First-principles data

- La8GeSe3S4 (space group No. 166): r²SCAN+rVV10 modulus of elasticity in shear 42.1 GPa, modulus of elasticity 107 GPa, Poisson's ratio (μ) 0.27, density 5.95 g cm⁻³, modulus of hydrostatic compression 78.0 GPa, universal anisotropy 1.9
- Sc5Zr5Bi6 (space group No. 38): r2SCAN modulus of elasticity in shear 38.6 GPa, modulus of elasticity 101 GPa, Poisson's ratio (μ) 0.30, density 8.29 g cm⁻³, modulus of hydrostatic compression 84.7 GPa, universal anisotropy 0.47